First-principles data

Crystal, Space group, Case, Method, Remark, Result
PdAu2, R-3m, -, r2SCAN+SOC, doubtful: it includes the strain energy of another functional's geometry, ΔE_f -0.06 eV atom⁻¹
YSc2S3, P-3m1, -, r2SCAN, -, N(E) within ~0.2 eV of E_F 0.473 states/eV per atom
CuHg2InS4, Pmn21, "zinc incorporated on the copper sublattice, 1-in-4 replacement", r2SCAN+rVV10, -, computed energy separation between the highest filled and lowest empty states 0.000 eV
SrMg5Te2Se4, C2, -, PET-OMAD-S+D3(BJ) (machine-learned potential), -, "G_H 35.97 GPa; aggregate Young's modulus Y (VRH) 89.49 GPa; frequency of the highest optical mode at Γ in the computed cell 301.0 cm^-1; energy of mixing ΔE_mix (reference states: SrMg5Te6 and SrMg5Se6, both in space group C2/m) 19.43 meV per atom; polycrystalline Poisson's ratio ν (Hill average) 0.244; longitudinal wave velocity of the polycrystalline aggregate 4.713 km s⁻¹"
(1 0 0)-oriented Sc6Zr2O surface, C2/m, slab thickness = 5.8 Å, LDA, doubtful: it includes the strain energy of another functional's geometry, surface energy per unit area 1.47 J/m^2
YPd4Zn8, C2/m, -, HSE03, -, N(E) within ~0.4 eV of E_F 0.384 states/eV per atom
Ba2Pt3PdGe4, P-4m2, "neutral vacancy on the platinum sublattice (4-fold site), 30-site supercell", HSE12s, -, N(E) within ~0.4 eV of E_F 0.455 states/eV per atom
ordered In0.6Ga0.4As0.3P0.3Sb0.4, C222, -, AM05, doubtful: it includes the strain energy of another functional's geometry, ΔE_f -0.17 eV atom⁻¹